Computed values

compound & space group & case & functional & remark & result & observed \\
\hline
TaO$_2$ & No. 141 & at 6 GPa & PET-OMAD-S (machine-learned potential) & - & enthalpy relative to the rutile phase 11.35 meV per atom & - \\
ordered Ga$_{0.5}$Al$_{0.5}$BN$_2$ & No. 187 & - & MACE-MPA-0+D3(BJ) (machine-learned potential) & - & V/N 11 Å³ per atom & - \\
ordered Ba$_{0.5}$Sr$_{0.5}$O & No. 166 & -1.2% biaxial strain in the (11-20) plane & PBEsol & - & c 18.30 Å; volumetric mass density 5.729 g/cc; average nearest-neighbor distance 2.602 Å; shortest center-to-vertex distance in the Ba coordination polyhedron 2.695 Å; longest Ba bond length in the first coordination shell 2.715 Å; strain component in the direction normal to (11-20) 0.931 % & - \\
MoSn2 & P6222 & - & PBE & - & VRH shear modulus G 67.58 GPa; E$_{VRH}$ 170.1 GPa; elastic constant C$_{11}$ 205.0 GPa; elastic constant C$_{12}$ 61.79 GPa; elastic constant C$_{13}$ 71.64 GPa & - \\
MnFe$_2$Co & No. 47 & - & PBE & - & V/N 11 Å³ per atom & - \\
YCrSeO$_6$ & No. 163 & - & r2SCAN & - & maximum site-projected spin moment 2.800 μ_B & - \\
In2GaAlO6 & P-6m2 & - & PBEsol & - & orientationally averaged effective hole mass (harmonic average) 1.696 m_0; VRH shear modulus G 79.80 GPa; E$_{VRH}$ 209.1 GPa; elastic constant C$_{11}$ 274.4 GPa; elastic constant C$_{12}$ 144.7 GPa & - \\
Cs$_2$AgSbBr$_6$ double perovskite & No. 225 & -1% biaxial strain in the (001) plane & PBEsol & - & E$_{strained}$ − E$_{unstrained}$ 1.239 meV per atom; direction-averaged in-plane stress σ$_{ip}$ (positive for tension) -0.567 GPa & - \\
ordered NiGe$_{0.25}$Si$_{0.75}$ & No. 146 & - & PET-OMat-S (machine-learned potential) & without LO-TO splitting & ω$_{max}$(Γ) 358 cm-1 & - \\
Ti$_2$Ru$_4$RhAl$_3$ & No. 99 & -0.75% biaxial strain in the (110) plane & PBEsol & - & V/N 13 Å³ per atom & - \\
Sn$_2$Si$_7$C & No. 1 & - & r2SCAN & - & longest Si bond length in the first coordination shell 2.585 Å & - \\
PtNiSi & P63/mmc & - & PBE & - & N(E$_F$) 0.542 states/eV per atom & - \\
cubic CsGeI3 & Pm-3m & - & AM05 & - & conduction-band effective mass 0.08 m_0 & - \\
GaN & - & -1% biaxial strain in the (0001) plane & PBEsol & - & computed minimum direct band gap 1.940 eV & unstrained GaN (P63mc): band gap 3.39 eV (300 K) \\
FeNiTe$_2$ & No. 164 & -3% biaxial strain in the (10-10) plane & PBEsol & - & average DOS within approximately ±0.2 eV of the Fermi level 0.902 states/eV per atom; average electron speed at the Fermi level 3.167 10⁵ m/s; E$_{strained}$ − E$_{unstrained}$ 22.01 meV per atom; direction-averaged in-plane stress σ$_{ip}$ (positive for tension) -7.018 GPa & - \\
Be$_{15}$Hf$_6$Co$_8$ & No. 225 & - & PBE & - & formation energy per atom -0.3 eV/atom & - \\
MoCu$_5$ & No. 182 & - & PBE & doubtful: the average over energy may be far from the value at the Fermi level itself, and can even change the other way & average DOS within approximately ±0.4 eV of the Fermi level 0.782 states/eV per atom & - \\
MnAu & No. 221 & +0.5% uniaxial strain along [001] & PET-OMat-S (machine-learned potential) & - & E$_{strained}$ − E$_{unstrained}$ 0.037 meV per atom; uniaxial stress (+ tensile, − compressive) 0.107 GPa & - \\
alpha-B & - & - & LDA & - & lowest Γ-point phonon frequency excluding acoustic modes (imaginary reported as negative) 498.4 cm-1 & - \\
ordered Ba$_{0.5}$Sr$_{0.5}$HfO$_3$ & No. 225 & - & PBE & - & conduction-band effective mass 0.47 m_0 & - \\
AlTaCl8 & P2 & - & LAK & - & computed minimum direct band gap 3.192 eV & - \\
NbSiC$_2$ & No. 156 & - & MACE-MPA-0 (machine-learned potential) & without LO-TO splitting & ω$_{max}$(Γ) 762 cm-1 & - \\
TaZrCu & No. 107 & - & PBEsol & - & V/N 17 Å³ per atom & - \\
Ge$_2$ZrSnO$_6$ & No. 123 & - & PBE & doubtful & orientationally averaged effective hole mass (harmonic average) 1.569 m_0 & - \\
K3RbSeTe4 & Imm2 & -1% biaxial strain in the (001) plane & PBE & - & V/N 43 Å³ per atom & - \\
AsSbSeTe$_2$ & - & nanosheet & revPBE & - & computed minimum direct band gap 0.903 eV & - \\
CuNiO$_4$ & - & nanosheet, +2% biaxial strain in its plane & PET-OMat-S (machine-learned potential) & - & E$_{strained}$ − E$_{unstrained}$ 6.897 meV per atom; mean in-plane 2D stress (positive = tensile) 2.212 N/m & - \\
FeMn$_2$ & No. 164 & - & PBE & doubtful & bulk modulus B$_0$ 283 GPa & - \\
CrFePtNi & No. 25 & - & r2SCAN & - & V/N 13 Å³ per atom & - \\
HfNbAs$_4$ & No. 8 & - & PBEsol & - & V/N 18 Å³ per atom & - \\
GeBi2Te4 & - & sheet, +3% biaxial strain in its plane & PBEsol & - & lowest Γ-point phonon frequency excluding acoustic modes (imaginary reported as negative) 28.02 cm-1 & - \\
ordered Mg$_{0.5}$Zn$_{0.5}$O & No. 166 & +1.5% biaxial strain in the (0001) plane & PET-OMat-S (machine-learned potential) & - & lowest Γ-point phonon frequency excluding acoustic modes (imaginary reported as negative) 149.0 cm-1 & - \\